DFT results

marcasite-type RuTe2 (Pnnm) by DD-r2SCANH with spin-orbit coupling => calculated band gap E_g 0.74 eV [measured: RuTe2 (phase not stated): band gap = 0.25 eV (thermal gap)]
BaSr4O5 (C2/m) by r²SCAN => K_0 88 GPa
La2Au3Sb (Pmm2) by r2SCAN+rVV10 => volume 25.3 A^3/atom
AuGeAs (C2) by r²SCAN => density 8.74 g/cm3, decomposition energy (negative if stable) 36 meV per atom, cohesion energy 3.47 eV/atom
Ba3Si2As4 (C2/c) by HSE06 => calculated band gap E_g 1.35 eV
MgNiIn (P63/mmc), (10-12) surface, no spin by r²SCAN => specific surface energy 0.92 J/m²
Cd2ZnSe3 (Imm2) by HSE06 => p-type Fermi surface complexity factor calculated with the HSE06 hybrid functional 1.0, minimum effective mass of holes over all directions at the HSE06 level 0.45 m₀, HSE06 hole effective mass along the heaviest direction 1.01 m₀, smallest HSE06-calculated vertical energy distance from the hole band to the next band near the VB edge 0.02 eV, assured hole Fermi surface complexity factor (HSE06) 1.0, assured hole density-of-states effective mass (HSE06) 0.66 m₀
Ti3V2Si3 (P6_3/mcm), (11-22) facet by r²SCAN => specific surface energy 2.38 J/m²